At the r2SCAN+rVV10 level, the 180° domain wall on the (31-40) plane in wurtzite MgSe (IDB* inversion domain boundary, kinks every 3½ unit cells, wall step by motion of these kinks) (remark: not checked against measurements) shows a γDW of 92.8 mJ/m², an energy barrier for domain-wall motion by one step, per unit area of 46.5 mJ/m², a field needed to eliminate the energy barrier to moving the whole wall at 0 K of 19 MV/cm and a change in polarization across the domain wall of 101.0 μC cm⁻².

According to r2SCAN+rVV10, the reaction HfCl4 → HfCl3* + Cl* at a full inhibitor layer of aniline (bound by aniline + OH* → C6H6N* + H2O; 4.3 per nm²) on a-InGaZnO4 slab with 6.9 surface OH per nm² (1.16 nm² surface unit cell) (remark: an unconfirmed saddle; one patch of a glass that a learned potential made; the slab has a lower form) has a Bader net atomic charge of the reacting O at the saddle point of -1.33 e, a Bader net atomic charge of the reacting Ga at the saddle point of 1.87 e, a Bader net atomic charge of the reacting Hf at the saddle point of 2.52 e and a Bader net atomic charge of the reacting Cl at the saddle point of -0.70 e.

At the HSE06 level, Si-substituted wurtzite GaN (cation-site fraction 12.5%) with compensating cation vacancies (cation-site fraction 4.17%) (zero stress, one Ga40Si6N48 special quasirandom structure (SQS), single-domain) (remark: not checked against measurements) shows a 33 component of the piezoelectric stress tensor e of 0.79 C m⁻², a 31 component of the piezoelectric stress tensor e of -0.37 C m⁻², a 15 component of the piezoelectric stress tensor e of -0.29 C m⁻² and an e31,eff of a substrate-clamped thin film of -0.56 C m⁻².

According to rev-vdW-DF2, the decomposition of adsorbed W(N(CH3)2)2 to adsorbed W(N(CH3)2) and adsorbed N(CH3)2 on the (110) surface of tungsten (remark: this method missed its lab check) has an energy barrier for the surface reaction from the adsorbed initial state of 1.28 eV.

According to scalar-relativistic ωB97M-V, the isolated neutral Mg–Zr diatomic system (classical trajectories on the repulsive branch of the lowest potential curve found, at the stated c.m. energy) (remark: not checked against measurements) has a MTCS at 100 eV of 3.73 Å², a MTCS at 300 eV of 2.04 Å², a MTCS at 1000 eV of 0.992 Å² and a MTCS at 3000 eV of 0.462 Å².

At the HSE06 level, YIrGe2 in Immm (r2SCAN structure, axes a < b < c) shows a G/A (ballistic) across (001) of 0.186 ×10¹⁵ S/m², a G/A (ballistic) across (100) of 0.422 ×10¹⁵ S/m², a G/A (ballistic) across (010) of 0.175 ×10¹⁵ S/m², a G/A (ballistic) across (110) of 0.396 ×10¹⁵ S/m², a G/A (ballistic) across (101) of 0.418 ×10¹⁵ S/m² and a G/A (ballistic) across (011) of 0.182 ×10¹⁵ S/m².

According to r²SCAN, Zn at the Ru(0001)/TiN(111) coincidence interface with Ti-terminated TiN (substituting at the Ru site of greatest compression, areal density one solute per 1.01 nm², 16:13 cell matching, rotation angle 13.9°, TiN in-plane strains of 0.3% and 0.3%) (remark: not checked against measurements; an idealized interface, with no sites tried inside the TiN) has a ΔE_seg (bulk Ru substitutional reference, negative = exothermic segregation) of -0.25 eV.

At the one-shot HSE06 on r2SCAN+rVV10 orbitals and geometries level, a free-standing (100) film of 6 cation layers cut from body-centred tetragonal (P42/mnm) GaN (2×1 slab with H2O adsorbed on both sides, 2 per 35 Å² on each, indexed to a 5.5 × 5.5 × 3.2 Å cell) (remark: not checked against measurements) shows a formation energy from bulk wurtzite (P63mc) and free H2O molecules at 0 K of 23.1 meV per cation and an energy of the crystal that it was cut from relative to the bulk wurtzite (P63mc) phase of 104.0 meV per cation.

According to r²SCAN, the 18 Ga atoms in amorphous In-Ga-Zn-O (In:Ga:Zn = 1:1:2) (sample 6, generated by quenching, no defect introduced) (remark: not checked against measurements; a learned potential made the glass) has an average initial-state Ga 1s binding energy shift of the 16 atoms coordinated by 4 O, relative to the average over all Ga atoms of 0.01 eV.

At the transition-state theory on optB88-vdW//r2SCAN+rVV10 (no better than guessing on published processes) level, the initial uptake of tricarbonyl(trimethylenemethane)ruthenium after the inhibitor (dimethylamino)trimethylsilane (100 Pa; a full layer wherever it stays) on bare Mo(110) versus amorphous SiO2 with 4.1 OH per nm² (precursor at 10 Pa) (remark: r2SCAN+rVV10 missed its lab check on sticking probabilities; first steps on ideal surfaces, not a film's selectivity; one patch of a glass that a learned potential made; the limits are for a further step that takes 1 s or no time; the reference surface relaxed to a lower form; the slab has a lower form; this approach missed its lab check on selectivity; uptake on Mo(110) is rough; uptake on SiO2 is rough) shows a lower limit of log10 r_uptake(Mo(110)) − log10 r_uptake(SiO2) at 150 °C of 23.6, a lower limit of log10 r_uptake(Mo(110)) − log10 r_uptake(SiO2) at 250 °C of 19.0, an upper bound on log10 of the uptake-rate ratio, Mo(110) to SiO2, at 150 °C of 28.1 and an upper bound on log10 of the uptake-rate ratio, Mo(110) to SiO2, at 250 °C of 23.7.

According to transition-state theory on r2SCAN+rVV10 (no better than guessing on published processes), the initial uptake of tetrakis(tert-butoxo)hafnium after the inhibitor (dimethylamino)trimethylsilane (100 Pa; a full layer wherever it stays) on bare Cu(111) versus amorphous SiO2 with 4.1 OH per nm² (precursor at 10 Pa) (remark: this method missed its lab check on sticking probabilities; first steps on ideal surfaces, not a film's selectivity; one patch of a glass that a learned potential made; the slab has a lower form; this approach missed its lab check on selectivity; uptake on SiO2 is rough) has a base-10 logarithm of the uptake rate on Cu(111) relative to SiO2 at 150 °C of 29.2 and a base-10 logarithm of the uptake rate on Cu(111) relative to SiO2 at 250 °C of 24.9.

According to HSE06, substitutional Pd (PdSi) in diamond cubic Si (ground-state structure at each charge state q) (remark: the spin is unsure) has a formation enthalpy change ΔHf of the defect (q = -1, EF = E_VBM) at -1.5% hydrostatic volumetric strain of -22 meV, a formation enthalpy change ΔHf of the defect (q = -1, EF = E_VBM) at +1.5% hydrostatic volumetric strain of 17 meV, an E_f(ε) − E_f(0) for charge state q = -1 with EF at the VBM, biaxial strain ε = +2% in the (001) plane, most favorable orientation of -387 meV, a change in defect formation energy at -1% strain under uniaxial stress along [110] for charge state -1, most favorable orientation, Fermi level at the VBM of -152 meV and a change in defect formation energy at +1% strain under uniaxial stress along [110] for charge state -1, most favorable orientation, Fermi level at the VBM of -140 meV.

According to LDA, Ca-Ti co-doped h-BN-like GaN (16.7% Ca, 16.7% Ti of cation sites), constrained to be planar (cell and ions relaxed to zero stress, single Ga32Ca8Ti8N48 SQS cell) (remark: not checked against measurements) has a relative energy with respect to the wurtzite phase of 246.1 meV per formula unit.

At the r²SCAN level, the 10 non-hydroxyl O atoms (those within 4 Å of the defect) at interstitial H (charge -1; as a hydroxyl; nearest metals Zn at 2.4 Å, In at 2.6 Å, In at 2.8 Å, In at 2.9 Å and In at 3.1 Å) in amorphous In-Ga-Zn-O (In:Ga:Zn = 5:1:6) (remark: not checked against measurements; a learned potential made the glass; metals trap two of the electrons, and in HSE06 such forms are almost never as stable as charge +1; includes a lasting rearrangement of the glass; without the cell's charged background, about 0.2 eV higher per unit of positive charge) shows a mean initial-state O 1s core-level shift (CLS) in binding energy vs. the same atoms without the defect of -0.15 eV.

According to r2SCAN+rVV10, the etch step (*Ge)2(*GeCl)GeCl → the surface without it + GeCl2(g) (GeCl2 leaving, with its neighbour's Cl) on Ge(100)-(2×1), with one Cl on each dimer atom (1.28 nm² cell) (remark: this method missed its lab check on desorption; for the first to leave a perfect terrace) has a ΔEr for forming the separated products of 3.69 eV.

At the DD-r2SCAN level, Li incorporated on the Zr sublattice (LiZr) in monoclinic ZrO2 (μ_tot(q = -2) = 1 μB, μ_tot(q = -3) = 0 μB) (remark: one charge is never the lowest (negative U); such barriers missed their lab check, and real ones can be far lower) shows a classical barrier to electron trapping by the defect in charge state -2, from configuration-coordinate curves of 1.35 eV.